First-principles data

1. CO₂ (carbon dioxide) (Ima2), +2% biaxial strain in (010), no Poisson relaxation: PBEsol average nearest-neighbor distance 1.399 Å, distance from carbon to the closest atom in its first coordination shell 1.391 Å, longest C bond length in the first coordination shell 1.419 Å
2. Ti₂SrPbO₆ (P4/mmm): PBE calculated Eg (direct) 1.600 eV
3. Sr2TiNbO6 (I4/m): PBE mean density of states in a window of roughly ±0.2 eV centred on EF 0.226 states/eV per atom
4. Mo₅W (P2/m): PBEsol mean density of states in a window of roughly ±0.2 eV centred on EF 0.588 states/eV per atom
5. AuCsBr₃ (I4/mmm), keeping the CsAuI₃ lattice: HSE06@PBE calculated Eg (direct) 2.179 eV [lab value: unstrained AuCsBr3 (distorted perovskite, I4/mmm): optical gap = 1.6 eV (optical reflectivity)]
6. Zn₅Mg₃O₈ (P3m1), [1-100] axis strained uniaxially by +2%: PBEsol volume per atom 12 Å3/atom
7. La2Ir2Ga3Sb3 (Cm), +2% biaxial strain in the (001) plane, other dimensions held: PET-MAD-S 1.6 (machine-learned potential) elastic strain energy 10.78 meV atom⁻¹, mean in-plane stress σ∥ (positive = tensile) 3.611 GPa
8. Ni₂Al₂WTi (Imm2): PBE volume per atom 14 Å3/atom